DFT results

ωB97X-D3(BJ) gives the gas-phase protolysis MnCp2 + CH3CH2OH → Mn(CH3CH2O)Cp + CpH a distance between the newly bonded Mn and O atoms in the first product of 1.85 angstrom, a Mn–O Mayer bond order in the first product (new bond) of 0.84, a net atomic charge of Mn in the first product by Hirshfeld partitioning of 0.45 e, a H-C distance (new bond, second product) of 1.11 angstrom and a second-product Mayer bond order for the newly created H–C bond of 0.92.